DFT results

HSE06 ΔSCF on r²SCAN geometries gives an O atom (of a hydroxyl; neighbours Ga at 1.88 Å (which has 4 O), In at 2.10 Å (6 O); H at 0.974 Å; 0.97 Å from the defect) at interstitial H (charge -1; as a hydroxyl; nearest metals Ga at 2.5 Å, Ga at 2.6 Å, In at 2.8 Å, Ga at 2.8 Å and Ga at 3.6 Å) in amorphous oxide with a metal composition of In:Ga:Zn = 1:4:1 (remark: a learned potential made the glass; metals trap two of the electrons, and in HSE06 such forms are almost never as stable as charge +1; without the cell's charged background, about 0.2 eV higher per unit of positive charge) a ΔEB(O 1s) with respect to the pristine-film O average of 1.03 eV. HSE06 ΔSCF on r²SCAN+rVV10 geometries predicts that an O atom (bonded to N, and to Al of the surface) of intact adsorbed N2O on bare AlN (10-10) substrate (adsorption density 1.08 nm⁻²) (remark: not checked against measurements) has an O 1s core-level shift (CLS) from the line of O bound to N in gas-phase N2O of -5.24 eV. r²SCAN ΔSCF predicts that the Nb–Sc complex (Nb_{Hf}–Sc_{Hf}) in m-HfO2 (charge 0, atom: O with 1 Nb at 1.88 Å, 1 Sc at 2.16 Å and 1 Hf at 2.19 Å, 1.9 Å from the defect) (remark: such values missed their lab check) has a ΔEB(O 1s) relative to the same site in the perfect lattice of 0.34 eV, an O 1s binding energy minus its site-averaged value in the defect-free lattice of 0.10 eV, an initial-state contribution to the O 1s core-level shift relative to the same site in the perfect crystal of 0.68 eV and a final-state relaxation contribution to the O 1s BE shift from the perfect-lattice value at the same site of -0.34 eV. r²SCAN ΔSCF gives an O atom (neighbours Zn at 1.90 Å (which has 4 O), Zn at 2.01 Å (4 O), Zn at 2.03 Å (4 O), In at 2.29 Å (5 O); 3.36 Å from the defect) at an O vacancy (charge +2; the missing O was bonded to 2 In and 2 Zn; nearest metals In at 2.1 Å, Zn at 2.4 Å, In at 2.6 Å, Zn at 2.8 Å and Zn at 2.8 Å) in amorphous oxide with a metal composition of In:Ga:Zn = 5:1:3 (remark: not checked against measurements; a learned potential made the glass; includes a lasting rearrangement of the glass; without the cell's charged background, about 0.2 eV higher per unit of positive charge) a ΔEB(O 1s) with respect to the pristine-film O average of -0.27 eV. PBEsol ΔSCF on HSE06 geometries gives an O atom (bonded to 1 Si at 1.62 Å, 1 Hf at 2.14 Å and 1 Zr at 2.22 Å; 2.6 Å from the defect's centre; at the interface) at an O vacancy with added N (charge -1; 0.3 Å into the orthorhombic Hf0.5Zr0.5O2 from the interface) in a stack of orthorhombic-phase (100) Hf0.5Zr0.5O2 on top of a-SiO2 (remark: atoms' shifts narrowly missed their lab check; one small model of the interface; the alloy is an ordered stand-in) a defect-induced shift in the O 1s binding energy of the same atom of -0.29 eV, an O 1s core-level shift in the initial-state approximation, with respect to the same atom in the absence of the defect of -0.31 eV and a final-state contribution to the O 1s core-level shift relative to the same atom without the defect of 0.02 eV. PBEsol ΔSCF on r²SCAN geometries predicts that the Ge–Ge complex (Ge_{Y}–Ge_{Y}) in cubic Y2O3 (Ia-3, no. 206) (charge +2, on the Y site with 6 O at 2.25 to 2.33 Å, atom: O with 1 Ge at 1.82 Å and 3 Y at 2.44 to 2.58 Å, 1.8 Å from the defect) (remark: such values missed their lab check) has a binding-energy shift of the O 1s photoemission peak from its position in the defect-free material of 1.37 eV. HSE06 ΔSCF on r²SCAN+rVV10 geometries gives an O atom (in C5H7O2; bonded to C, and to Zn of the surface; one of 2 alike) of reacted acetylacetone (enol) (split into C5H7O2 (on Zn) and H (on O)) on ZnO(10-10) (wurtzite, clean surface) (adsorption density 0.75 nm⁻²) (remark: not checked against measurements; other products may be lower) an O 1s XPS chemical shift from O bound to C in gas-phase acetylacetone (Hacac) of -0.34 eV. r²SCAN ΔSCF gives an O atom (of a hydroxyl; neighbours Zn at 2.06 Å (which has 4 O), In at 2.28 Å (6 O), In at 2.32 Å (5 O); H at 0.969 Å; 0.97 Å from the defect) at interstitial H (charge -1; as a hydroxyl; nearest metals Zn at 2.4 Å, In at 2.6 Å, In at 2.7 Å, In at 3.0 Å and In at 3.3 Å) in amorphous oxide with a metal composition of In:Ga:Zn = 4:1:1 (remark: a learned potential made the glass; metals trap two of the electrons, and in HSE06 such forms are almost never as stable as charge +1; includes a lasting rearrangement of the glass; without the cell's charged background, about 0.2 eV higher per unit of positive charge) a ΔEB(O 1s) with respect to the pristine-film O average of 1.69 eV. r²SCAN ΔSCF on r²SCAN+rVV10 geometries gives an O atom (bonded to O, and to As of the surface) of intact adsorbed O2 on bare In0.5Ga0.5As (110) substrate (adsorption density 0.69 nm⁻²) (remark: not checked against measurements; the alloy is an ordered stand-in; a bond of the surface opens; less sure, as electrons probably drifted into a level that the hole pulls down) an O 1s core-level shift with respect to O bound to 2 H atoms in gaseous H2O of -3.39 eV and a final-state contribution to the O 1s core-level shift relative to O bonded to 2 H in gas-phase H2O of -5.22 eV. PBEsol ΔSCF on HSE06 geometries predicts that an O atom (bonded to 1 W at 1.78 Å and 2 Zn at 2.07 to 2.30 Å; bonded to the added W; 5.3 Å into the amorphous InGaZnO4 from the interface) at W on Ga's site with added H (charge +4; 6.7 Å into the amorphous InGaZnO4 from the interface) in a stack of a-Al2O3/a-InGaZnO4 stack (remark: atoms' shifts narrowly missed their lab check; one small model of the interface; includes a wider rearrangement of the stack) has a defect-induced shift in the O 1s binding energy of the same atom of 0.66 eV, an O 1s core-level shift in the initial-state approximation, with respect to the same atom in the absence of the defect of 0.99 eV and a final-state contribution to the O 1s core-level shift relative to the same atom without the defect of -0.33 eV. r²SCAN ΔSCF on r²SCAN+rVV10 geometries predicts that a surface O atom (bonded to 5 La; 3.3 Å below the adsorbate-free surface's top heavy atom) beside reacted XeF2 (split into Xe (with no bond to the surface) and 2 × F (on La)) on (0001) face of hexagonal-phase La2O3 after hydroxylation, with OH at an areal density of 10.0 nm⁻² (adsorption density 0.83 nm⁻²) (remark: its lab check passed, but had no case like this; one of several forms of this termination; the surface is metastable, as it has a lower form; the substrate's O line converged slowly; other products may be lower; a little less sure, as it converged slowly) has a XPS chemical shift of O 1s from the substrate component of -0.25 eV and a final-state (screening) contribution to the O 1s binding energy shift from the substrate line of -0.17 eV. HSE06 ΔSCF gives an added O atom (bonded to 2 Si at 1.59 to 1.66 Å with an angle of 124°; 0.8 Å into the amorphous SiO2 from the interface) at interstitial O (charge -2; 0.8 Å into the amorphous SiO2 from the interface) in a stack of SiO2 on Si3N4 (remark: atoms' shifts narrowly missed their lab check; one small model of the interface; atoms move off their sites) an O 1s chemical shift from the average binding energy in the bulk-like region of the amorphous SiO2 in the absence of the defect of -2.43 eV.